MgO in Fm-3m, substitutional B on the Mg site, charge state -1, off-center B, free-carrier scattering neglected, defect concentration 1×10²⁰ cm⁻³ by HSE06 (partly with r2SCAN force constants) + T-matrix and Boltzmann transport (remark: the same calculation in r2SCAN missed its lab check on dopants that give free carriers) → mean inverse phonon lifetime at 2 THz from the defect mass difference alone 0.027 ns⁻¹, mean inverse phonon lifetime at 3 THz from the defect mass difference alone 0.14 ns⁻¹, mean inverse phonon lifetime at 4 THz from the defect mass difference alone 0.43 ns⁻¹, mean inverse phonon lifetime at 6 THz from the defect mass difference alone 2.2 ns⁻¹, mean inverse phonon lifetime at 8 THz from the defect mass difference alone 9.2 ns⁻¹, mean inverse phonon lifetime at 12 THz from the defect mass difference alone 15 ns⁻¹